DFT results

Formula  System  Theory  Remark  Mean O-Ti ICOHP (added O bonded to 1 Ti) [eV]  Mean O-Ti bond order ICOBI (added O bonded to 1 Ti)
initially bare TiN(100), after adsorbing 2.8 O per nm²  0.71 nm² cell  r2SCAN+rVV10  a rebuilt layer, which a real surface needn't reach; from a provisional projection  -11.06  2.08